First-principles data

1. CH3-precovered (6.5 nm⁻²), Si-terminated TaSi2(10-12) with adsorbed TaF5, 1.53 nm² of surface per periodic cell: rev-vdW-DF2 (remark: the surface itself rearranges) longest Ta-F bond length in the adsorbate 1.90 Å